Simulation summary

When F-decorated O vacancy near the interface of amorphous SiO2 on amorphous InGaZnO4 (distance from interface 2 into the amorphous InGaZnO4: 0.7 Å) is calculated with HSE06 hybrid DFT (remark: one site in one model; a lower structure may be missing; includes a wider rearrangement of the stack; not checked against measurements), the fluorine binding energy with respect to interstitial F 3.8 Å into amorphous SiO2 (positive = bound), Fermi level at the valence-band maximum of amorphous InGaZnO4 is 0.77 eV.